Computed values

Q: What does LAK on r2SCAN geometries give for a Zn atom (bonded to 3 O; to 4 O without the defect; 2.52 Å from the defect) at an O vacancy holding one H (charge -1; as H on metal; the missing O was bonded to 1 In, 1 Ga and 2 Zn; nearest metals Ga at 1.9 Å, Zn at 2.4 Å, Zn at 2.5 Å, In at 2.9 Å and Ga at 3.4 Å) in amorphous InGaZnO4 (cooled at 270 K/ps) (remark: such values missed their lab check; a learned potential made the glass; it may ionize in a larger cell; metals trap two of the electrons, and in HSE06 such forms are almost never as stable as charge +1)?
A: The ⁶⁷Zn NQCC (C_Q) is 50.0 MHz.